DFT results

HSE06 predicts that the neutral V_Mg defect in tetragonal Mg₂PdZn₅ (I4/mmm, tetragonal) (relative to the pure elements, supercell of 32 atoms) (remark: doubtful: it includes the strain energy of another functional's geometry) has a defect formation energy of 0.75 eV.
r2SCAN gives the Li_Mg defect (12-fold site) in hexagonal Mg₂Rh (P6̄2m, hexagonal) (substituted fraction x = 1/18) an a-axis length of 7.439 Å, a cell length c of 3.118 Å, an average bond length at the dopant site (12 nearest neighbors) of 2.859 Å and an atomic volume change ΔΩ/Ω0 of -1.075 %.
r²SCAN+SOC predicts that monoclinic In₂AlF₆ (C2/m, monoclinic) has a near-Fermi-level density of states (DOS, window half-width ≈ 0.4 eV) of 0.052 states/eV per atom.
HSE06 predicts that rhombohedral Au₆Cu₇ (R3̄m, rhombohedral) (remark: doubtful: it includes the strain energy of another functional's geometry) has an enthalpy of formation of -0.01 eV per atom.
HISS predicts that orthorhombic Sr₂AuZn₄Sn₃ (C222, orthorhombic) has a near-Fermi-level density of states (DOS, window half-width ≈ 0.4 eV) of 0.252 states/eV per atom.
r2SCAN gives the Sn_In defect (site 2 of 2) in monoclinic In₂GaAl₃P₆ (Pm, monoclinic) (substituted fraction x = 1/4) a theoretical maximum bandgap in the neighbourhood of the Fermi energy of 1.309 eV and a theoretical HOMO-LUMO gap of 0.000 eV.
PBEsol gives the orthorhombic Cs₂TlSb(100) surface (Imm2, orthorhombic) (13.8 Å thick film) a VBM depth below vacuum of 2.18 eV.
PET-OMAD-S (machine-learned potential) gives tetragonal CsRbCa₂As₂ (P4mm, tetragonal) an atomic volume of 34.9 A^3/atom.
MACE-MPA-0 (machine-learned potential) predicts that tetragonal PtNiRu₂ (P4mm, tetragonal) has a Hill shear modulus of 126.5 GPa, a VRH Young's modulus of 320.6 GPa, a c11 of 442.6 GPa, a c12 of 107.8 GPa, a c13 of 166.2 GPa and a c33 of 309.8 GPa.
PBEsol+DMFT predicts that the (001) surface of Co2Ni3Al2 (C2/m) (11.2 Å film) has a theoretical VBM–CBM gap of 0.00 eV.
r2SCAN predicts that the (010) surface of Ga5AlN3Sb3 (Cm) (11.1 Å film) has a surface formation energy of 0.31 J/m².
HSE06 gives tetragonal KCuSiC (P4mm, tetragonal) a mass density of 2.029 g/cm³, an average nearest-neighbor distance ⟨dNN⟩ of 2.088 Å, a nearest-neighbor distance averaged over C atoms of 1.655 Å and a nearest-neighbor distance averaged over Si atoms of 1.655 Å.
HSE06 gives the neutral Gaᵢ defect in orthorhombic Ga₃Al₃As₄Sb₂ (Pmm2, orthorhombic) (periodic cell with 24 atoms) a theoretical maximum bandgap in the neighbourhood of the Fermi energy of 0.800 eV and a theoretical HOMO-LUMO gap of 0.000 eV.
r2SCAN predicts that the neutral V_Zn defect in tetragonal Ba₄ZnAl (P4/mmm, tetragonal) (periodic cell with 24 atoms) has an average outward displacement of the defect's nearest neighbors of 0.047 Å and a maximum atomic displacement in the host lattice of 0.050 Å.
HSE06 gives the Rh_Ti defect in γ-TiAl (P4/mmm, tetragonal) (substituted fraction x = 1/16) a near-Fermi-level density of states (DOS, window half-width ≈ 0.4 eV) of 0.564 states/eV per atom.
MVS predicts that the tetragonal MgSc₃Ni₂(110) surface (P4/mmm, tetragonal) (8.9 Å thick film) has a near-Fermi-level density of states (DOS, window half-width ≈ 0.2 eV) of 0.647 states/eV per atom.